{"compound": "tetragonal TaInPb2O6", "space_group": "P4/mmm, No. 123", "method": "HSE", "E_form [eV per atom]": -1.83}